Simulation summary

According to BEEF-vdW, Zr₂IrCo (R3̄m) (shear strain of +2.25% between the [110] and [001] directions) has a net spin moment of 0.00 μ_B/atom. At the SevenNet-l3i5 (machine-learned potential) level, MnRh₂Se₄ (C2/m) shows a lowest zone-centre optic mode frequency (negative when imaginary) of 48.78 cm⁻¹. At the PET-OMat-S (machine-learned potential) level, Sn₂Ge₂SSeTe₂ (R3m) shows a formation energy per atom of -0.24 eV per atom. At the DFT-PBEsol level, In₂GaAlO₆ (Cm) (+1% biaxial strain parallel to (010)) (remark: doubtful) shows a hole effective mass mh* harmonically averaged over directions of 3.389 mₑ.